YSc₂In₃N₆ (#123) was studied in r2SCAN meta-GGA, where its lattice constant a equals 3.304 Å and its lattice constant c equals 13.86 Å.
Within DFT (PBEsol), europium incorporated on the barium sublattice in BaFeO₃ (#221) (1 in 7) is found to have a lattice constant a of 3.867 Å, a mean distance from the doped site to its 12 nearest neighbours of 2.653 Å and a change in volume per atom of -1.438 %.
Within r2SCAN meta-GGA, Ni₄AuIn (#216) (remark: not the ground state; doubtful) is found to have a lattice constant a of 6.781 Å.
Within r2SCAN meta-GGA, Ru substituting for Co in La6IrCo (R-3) (1 in 4) is found to have a lattice constant a of 6.904 Å, a lattice constant c of 20.03 Å, a mean distance from the doped site to its 6 nearest neighbours of 2.833 Å and a change in volume per atom of 0.729 %.